First-principles data

Formula & Space group & Case & Functional & Remark & Result & observed \\
\hline
Zr$_5$N$_5$O$_2$ & C2/m, monoclinic & neutral zirconium-site vacancy (V$_{Zr}$) (next to 5 N and 2 O), 36-atom cell, from the pure elements & HSE06 & doubtful: it includes the strain energy of another functional's geometry & E$_{form}$ 7.4 eV & - \\
CdHg$_5$O$_6$ & P$\bar{1}$, triclinic & - & PBEsol+D3 & doubtful: it includes the strain energy of another functional's geometry & ΔE$_f$ -0.8 eV atom⁻¹ & - \\
Ca$_2$PtAu & P4/mmm, tetragonal & (110) surface, 7.4 Å film & r2SCAN & doubtful & density of states within about 0.2 eV of the Fermi energy 0.315 states/eV per atom & - \\
Si$_9$C & I$\bar{4}$, tetragonal & neutral fluorine interstitial (F$_{i}$), 30-atom cell, Si-rich & mBEEF & doubtful: it includes the strain energy of another functional's geometry & E$_{form}$ -1.5 eV & - \\
InGa$_3$As$_2$Sb$_2$ & Cmm2, orthorhombic & neutral indium-on-gallium antisite defect (In$_{Ga}$) (site 2 of 2), 32-atom cell & r2SCAN & - & average displacement of first-nearest-neighbor atoms away from the defect site 0.136 Å; maximum atomic displacement in the host lattice 0.142 Å & - \\
beta-SeO2 & Pmc21 & H substituting for O (site 3 of 3), 1 in 16 & HISS & doubtful & computed widest gap in the density of states around E$_F$ 2.182 eV & - \\
Na$_2$CdSnCl$_6$ & R3, rhombohedral & iodine on the chlorine site (I$_{Cl}$) (site 1 of 2), 1 in 24 & HSE06 & - & substitutional energy 0.9 eV & - \\
BaOsF$_6$ & R$\bar{3}$m, rhombohedral & (11$\bar{2}$0) surface, 7.5 Å film & PBEsol & - & magnetic moment 0.2 μB/atom & - \\
Ta$_2$W$_2$S$_3$Se$_5$ & P3m1, trigonal & neutral selenium-on-sulfur antisite defect (Se$_{S}$) (site 2 of 3), 36-atom cell, from the pure elements & HSE06 & doubtful: it includes the strain energy of another functional's geometry & E$_{form}$ 0.3 eV & - \\
Al$_3$Ga$_2$NP$_4$ & Imm2, orthorhombic & - & GFN1-xTB (tight binding) & - & polycrystalline longitudinal sound velocity 6.406 km s⁻¹; transverse elastic wave velocity in the polycrystal 3.587 km s⁻¹; Debye temperature (elastic) 439.2 K & - \\
RhPt & I4$_1$/amd, tetragonal & (110) surface, 5.4 Å film & rev-vdW-DF2 & doubtful: it includes the strain energy of another functional's geometry & E$_{surf}$ 2.7 J/m2 & - \\
In$_8$GaBi$_2$ & Immm, orthorhombic & (001) surface, 8.1 Å film & PBEsol & - & E$_{surf}$ 0.5 J/m2 & - \\
ReSeTe & - & neutral selenium-site vacancy (V$_{Se}$) (site 1 of 2) in a sheet, 36-atom cell, from the pure elements & PET-OMat-S (machine-learned potential) & - & E$_{form}$ 2.7 eV & - \\
Hf2PdSi2 & P4/mbm & - & r2SCAN & - & density of states within about 0.4 eV of the Fermi energy 0.308 states/eV per atom & - \\
Hf3Ti2N5 & I4/mmm & (001) surface, 11.0 Å film & r2SCAN & - & computed band gap E$_g$ 0.0 eV & - \\
CdFe$_2$O$_4$ & I4$_1$/amd, tetragonal & neutral fluorine interstitial (F$_{i}$), 28-atom cell & r2SCAN & - & computed widest gap in the density of states around E$_F$ 0.445 eV; computed HOMO-LUMO energy gap ΔE$_{HL}$ 0.445 eV & CdFe2O4 (Fd-3m): band gap = 2.3 eV (n-type) \\
Ba2MgAu3Ge4 & P-4m2 & Ga substituting for Ge (site 1 of 3), 1 in 16 & r²SCAN+D3(BJ)-ATM+SOC & - & density of states within about 0.4 eV of the Fermi energy 0.362 states/eV per atom & - \\
Hf$_2$CSb & P6$_3$/mmc, hexagonal & (11$\bar{2}$0) surface, 8.4 Å film & r²SCAN+SOC & - & density of states within about 0.2 eV of the Fermi energy 0.356 states/eV per atom & - \\
Co$_2$V$_2$O$_7$ & C2/m, monoclinic & (010) surface, 8.5 Å film & PBEsol+DMFT & - & largest local d moment surviving at long times in the paramagnet 2.876 μ_B; largest instantaneous d-shell magnetic moment 2.905 μ_B & - \\
ZrO$_2$ & - & (110)-oriented film, about 7 Å thick, with Hf for the outermost Zr & PBEsol & - & ionization potential (IP) 6.0 eV & - \\
layered hexagonal MgMoN$_2$ & - & gold on the magnesium site (Au$_{Mg}$), 1 in 8 & HSE06 & doubtful & total spin magnetic moment of the cell 0.062 μ_B; max. atomic spin moment m$_s$ 0.031 μ_B & - \\
Co9B2Ge4 & I-42m & - & r²SCAN+rVV10 & - & density of states within about 0.4 eV of the Fermi energy 0.594 states/eV per atom; spin polarization ratio near the Fermi energy -31.24 %; max. atomic spin moment m$_s$ 0.959 μ_B & - \\
Cd$_2$OS & I$\bar{4}$2d, tetragonal & phosphorus on the sulfur site (P$_{S}$), 12.5% P & r2SCAN & - & computed HOMO-LUMO energy gap ΔE$_{HL}$ 0.184 eV & - \\
Ta$_5$NbN$_3$ & R3, rhombohedral & neutral niobium-site vacancy (V$_{Nb}$), 36-atom cell & r2SCAN & - & average displacement of first-nearest-neighbor atoms away from the defect site 0.029 Å; maximum atomic displacement in the host lattice 0.066 Å & - \\